First-principles data

Crystal, Symmetry, Case, Theory, Result
WPt12(001) slab, "Im-3, #204", 3.7 Å thick film, r2SCAN+D3(BJ), N(E) within ~0.2 eV of EF 1.504 states/eV per atom
ZrAu2Al2(100) slab, "P4/nmm, #129", 8.1 Å thick film, HISS, computed band gap 0.00 eV
KNaSmNbO5(100) slab, "P4/nmm, #129", 11.3 Å thick film, DFT (PBEsol), workfunction 2.85 eV
TaRuCu2, I4/mmm, "(100) surface, 9.1 Å film", hybrid DFT (HSE06), computed band gap 0.00 eV